Calculations on Zn substituting for Zr in amorphous Zr₄₁Si₁₁N₄₈ (unweighted average over sites) with PBEsol on r2SCAN geometries (remark: not checked against measurements; a learned potential made the glass; other atoms move most in some hops; some hops don't start from their lowest state; some hops differ from the host atom's; only 2 sites gave a value; sites were chosen for an easy hop of the host's atom) yield a Q − Q_self for the vacancy hop, with Zr as the self-diffusing atom (barrier difference less binding) of -1.74 eV.
With r2SCAN+rVV10, we obtain for MoO2Cl2 adsorbed on GaAs(100)-(2×2), ending in As-S pairs (coverage 0.78 per nm², intact) a minimum Mo-As distance between adsorbate Mo and surface As of 2.67 Å, a largest Δd(Mo-Cl) on adsorption of 0.201 Å and a largest Δd(Mo-O) on adsorption of 0.012 Å.
With PBEsol ΔSCF on r2SCAN+rVV10 geometries, we obtain for a surface O atom (bonded to Ge, and to Ti of the adsorbate; 0.1 Å above the adsorbate-free surface's top heavy atom) beside the adsorbed product of the step O-H* + Ti(OiPr)4 → O-Ti(OiPr)3* + iPrOH on Ge(100)-2×1 surface saturated with H–Ge–Ge–OH dimers, all oriented the same way within a row (areal coverage of 0.78 per square nanometer) (remark: its lab check passed, but had no case like this; the product may have lower forms) an EB(O 1s) (adsorbate-free surface E_vac = 0, calibrated to one experimental line) of 535.05 eV.
With r2SCAN-D4//ωB97X-D3(BJ), we obtain for the gas-phase protolysis Pt(CH3)3Cp + CH3CH2OH → Pt(CH3CH2O)(CH3)2Cp + CH4 (remark: the same calculation in ωB97M-V missed its lab check on activation energies) a ΔH‡(298 K) relative to separated reactants on the singlet surface of 146.0 kJ mol⁻¹.
With PBEsol ΔSCF on r2SCAN+rVV10 geometries, we obtain for a Si atom (bonded to 3 H, and to O of the surface) of intact adsorbed SiH4 on hydroxylated wurtzite ZnO(0001) (5.6 bridging OH/nm²) (areal coverage of 0.92 per square nanometer) (remark: not checked against measurements; the slab has an unscreened polarization field; at best metastable, as a reacted form is lower; a bond of the surface opens) a XPS chemical shift of Si 2p3/2 vs. Si bonded to 4 H in SiH₄(g) of -2.96 eV.
With HSE06, we obtain for an interface-adjacent O vacancy in the SiO₂/4H-SiC(112̄0) heterostructure (5.0 Å into the amorphous SiO2 from interface 1, total charge 0, reaction: Si-Si + H2 → Si-H + H-Si) (remark: one path at one site in one model; not checked against measurements) a formation energy of the initial state from the neutral site and gas-phase H₂ of 0.18 eV, an ETS − E(site⁰) − E(H₂, gas) of 2.10 eV and a final-state energy on the reaction path, measured from the unreacted neutral site and isolated H₂ of -0.95 eV.
With HSE06, we obtain for Ti_Hf–V_Si in zircon-type hafnium(IV) silicate (lowest-energy structure taken separately for each charge) (remark: the supercell may bias an open shell's anisotropy; not checked against measurements) a linear strain dependence of the formation energy under in-plane biaxial tension on (001), defect charge -1, Fermi level pinned at the valence band edge of -3 meV/%, a dE_f/dε for uniaxial stress ∥ [100] (ε > 0 in tension, q = -1, EF = E_VBM, min. over orientations) of -30 meV/% and an upper limit over orientations of the formation energy vs. tensile strain slope, uniaxial stress along [100], charge -1, Fermi energy at the valence band edge of 27 meV/%.
Calculations on a Zn atom (bonded to 4 O; 3.83 Å from the defect) at an O vacancy (charge 0; the missing O was bonded to 3 Ga and 1 Zn; nearest metals Ga at 1.4 Å, Ga at 1.8 Å, Ga at 2.4 Å, Zn at 2.5 Å and Ga at 3.7 Å) in non-crystalline In–Ga–Zn oxide with [In]:[Ga]:[Zn] = 1:4:1 with r2SCAN (remark: such values missed their lab check; a learned potential made the glass) yield an electric quadrupole interaction constant C_Q(⁶⁷Zn) of -29.4 MHz and a quadrupolar asymmetry parameter ηQ of 0.63.
Calculations on a C atom (in C5HF6O2; bonded to 3 F and C; C-F 1.34 to 1.35 Å, C-C 1.51 Å) of reacted hexafluoroacetylacetone (enol) (split into C5HF6O2 (on Hf and O) and H (on O)) on bare monoclinic HfO2(001) (coverage 0.95 per nm²) with PBEsol ΔSCF on r2SCAN+rVV10 geometries (remark: its lab check passed, but had no case like this; the surface is metastable, as it has a lower form; other products may be lower) yield an EB(C 1s) (adsorbate-free surface E_vac = 0, calibrated to one experimental line) of 296.86 eV.
With rev-vdW-DF2//r2SCAN+rVV10, we obtain for B₂H₆ on fluorinated cubic bixbyite Y₂O₃(111) with F_br at 3.1 nm⁻² (coverage 0.52 per nm², reacted: 1 of its B on 1 O and 1 Y, 1 of its B on 1 Y, 2 of its H on 1 Y, rearranged, and in the adsorbate 1 B-H bond opened) (remark: not checked against measurements; other products may be lower) a reactive adsorption energy relative to the gas-phase molecule (negative = exothermic) of -1.72 eV.
With r2SCAN+rVV10 on rescaled PBEsol geometries, we obtain for a large monolayer-high island on the (111) surface of cubic Ni (nickel) (space group No. 225) (non-reconstructed, 0 K Wulff construction using close-packed step edges of type A ((100)-like microfacet) and type B ((111)-like microfacet) plus the open edge running along [112̄]) (remark: this method missed its lab check) a ratio of maximum to minimum island width of 1.15, a fraction of the island perimeter made up of A steps of 41 %, a relative contribution of B-type edges to the island circumference of 59 % and a ratio of total open [112̄] step length to island perimeter, L_open/L_tot of 0.0 %.
With r2SCAN+rVV10, we obtain for acetic acid adsorbed on α-cristobalite SiO2(101) with 4.9 OCH3 per nm² (molecular adsorbate, areal density 0.61 nm⁻²) (remark: distant slab atoms move, so it may depend on the cell's size) a minimum H···O distance of the O–H···O hydrogen bonds donated by the adsorbate of 1.71 Å, a largest Δd(O-H) on adsorption of 0.023 Å, a largest Δd(C-O) on adsorption of -0.016 Å and a largest Δd(C-H) on adsorption of 0.008 Å.
With rev-vdW-DF2, we obtain for the sublimation 1/2 Ag2(thd)2(PEt3)2(s) → AgC17H34O2P(g) (molecular crystal, space group P-1, 2 formula units per primitive cell) (remark: this method missed its lab check on differences between like compounds; this functional's sublimation energies depend on the pseudopotentials) a ΔH_sub(298 K) of 147.1 kJ mol⁻¹.
With r2SCAN+rVV10 with HSE06 band edges, we obtain for Nb on Sb's site in stibnite Sb2S3 (space group Pnma) (on the 4c site with 5 S neighbours at a mean 2.70 Å) (remark: less sure for a partly filled d or f shell; a charge may not be stable; the carriers may be the host's own) a (-2/-4) CTL above the VBM of 1.57 eV and a (-2/-4) CTL below the CBM of 0.26 eV.
Calculations on the SiF₃-N(SiH₃)₂ + H2O reaction in aqueous solution (Si–N cleavage, silicon nitride cluster model) (associative route in pure H₂O, 6 explicit waters in addition to the reactants) with r2SCAN-D4/SMD//B3LYP-D4 (remark: this method missed its lab check; the vibrations don't confirm a saddle) yield a Gibbs free energy change at 25 °C from the separated reactants to transition state 1 (Si-O bond-forming step) of 34.7 kJ mol⁻¹.
Calculations on a free-standing (10-10) film of 6 cation layers cut from wurtzite (P63mc) ZnO (2×1 cell, bare, doped with 1 Mg for Zn per 34 Å² cell, dopants in the second cation layer) with r2SCAN on r2SCAN+rVV10 geometries (remark: not checked against measurements) yield a solution energy (taking up rock-salt MgO and giving off wurtzite ZnO) of 0.204 eV per Mg and a vacuum-level step change ΔΔE_vac (doped minus undoped, dopant side minus opposite side) of 0.01 eV.
With HSE06 on r2SCAN geometries, we obtain for an In atom (bonded to 4 O and 1 H; to 5 O without the defect; 1.88 Å from the defect) at an O vacancy holding one H (charge -1; as H on metal; the missing O was bonded to 2 In and 1 Ga; nearest metals Ga at 1.6 Å, In at 1.7 Å, In at 2.4 Å, Zn at 3.3 Å and Zn at 3.7 Å) in non-crystalline In–Ga–Zn oxide with [In]:[Ga]:[Zn] = 5:1:6 (remark: such values missed their lab check, which had only other elements; a learned potential made the glass; it may ionize in a larger cell; metals trap two of the electrons, and in HSE06 such forms are almost never as stable as charge +1) a QCC C_Q for In-115 of 264 MHz.
With rev-vdW-DF2, we obtain for the dissociation of adsorbed CH₃OH into adsorbed CH₂OH and H on PF₃-precovered Ir(111) (2.9 PF₃ per nm²) (lateral cell area: 1.03 nm²) (remark: not checked against measurements) a ΔE of reaction with adsorbates at infinite separation of -0.19 eV.
With r2SCAN ΔSCF on r2SCAN+rVV10 geometries, we obtain for a C atom (bonded to 3 H and Si; one of 3 alike) of intact adsorbed SiHMe3 on distorted cubic TaN(100) without adsorbates (areal coverage of 0.65 per square nanometer) (remark: its lab check passed, but had no case like this; the thin slab distorts; the surface is metastable, as it has a lower form; the slab is probably too thin, so it may be 0.4 eV off; at best metastable, as a reacted form is lower; the hole is probably overscreened in this small cell) a BE(C 1s) relative to the Fermi edge with single-line experimental calibration of 285.57 eV.
Calculations on one impact of a neutral 25 eV Ar atom on initially bare TiN(100), after adding 8.4 Cl per nm² (normal incidence, aimed 0.1 Å from the highest atom (Cl), path passing 0.10 Å from Cl 2.2 Å above the top and 0.10 Å from Ti at the top, slab at 0 K, depth below the host's highest atom (negative above)) with r2SCAN molecular dynamics (remark: one trajectory, not a mean) yield an increase in potential energy at t = 62.6 fs of 14.22 eV, an increase in potential energy at t = 85.7 fs of 14.27 eV, an increase in potential energy at t = 108.1 fs of 9.19 eV, an increase in potential energy at t = 129.8 fs of 8.31 eV, an increase in potential energy at t = 170.4 fs of 8.84 eV and an increase in potential energy at t = 294.2 fs of 7.77 eV.
Calculations on the reaction Si-OH + H2S → Si-SH + H2O of one molecule with one Si-OH bond in amorphous SiO2 with one OH group to six Si (modelled as Si36O75H6) (at one 1.62 Å bond picked for a low product, with the attacked Si bonded to 4 O, and the leaving O to 1 H and 1 Si at an angle of 118° to the bond) with r2SCAN+rVV10 (remark: barely checked against measurements; the glass is a bond-switching model; probably about 0.2 eV too low, to judge by coupled cluster on molecules) yield a relative TS energy ΔETS (w.r.t. the gas-phase reactant and guest-free glass) of 1.46 eV and an Ea (from the molecule's lowest state next to the bond) of 2.11 eV.
With optB88-vdW//rev-vdW-DF2, we obtain for the reaction Cu(CH3C(O)CHC(CH2)O)(P(CH3)3)* → Cu(P(CH3)3)* + CH3C(O)CHC(CH2)O* on Al/Cu-terminated η2-CuAl(001) (axes b < c < a) (remark: the same calculation in rev-vdW-DF2 missed its lab check; a bond is so stretched that an adsorbate may be little more than its pieces) an activation energy (Ea) relative to the adsorbed reactant state of 0.12 eV.
With a mean-field microkinetic model on r2SCAN+rVV10//rev-vdW-DF2 (worse than guessing on published processes), we obtain for thermal ALD of RuAl on Al-terminated RuAl(100) from Ru(acac)2(CO)2, then AlH3(N(CH3)3) (doses: 10 Pa for 2 s then 100 Pa for 10 s, with 5 s purges, acac: acetylacetonate) (remark: this model missed its lab check; the precursor already loosens a ligand as it lands; the model has no sink for the precursor's carbon, so any that stays limits growth; some by-products' volatility is assumed; the cycles deposit an excess of the co-reactant's metal, with solid Al2O3 favoured; the co-reactant alone keeps depositing its own metal) a net GPC (Ru, 400 °C) of 0.0051 atoms/nm².
Calculations on an isolated 4 nm thick (111) slab of cubic Co (cobalt metal) (space group No. 225) (thickness of 20 atomic planes) with PBEsol (remark: this method missed its lab check on elements' work functions) yield a WF of 5.18 eV.